We ran PET-MAD on Hf₄N₃ [R-3m] (temperature: 1600) and found that its CTE anisotropy Δα (max − min over a, b and c) between 300 K and 1600 K, from MD using a universal MLIP is 0.9 10⁻⁶/K.
When SO₃ [P2₁/c] is calculated with DD-r2SCANH, the offset of the lowest direct gap above the band gap computed with DD-r²SCANH is 0.11 eV.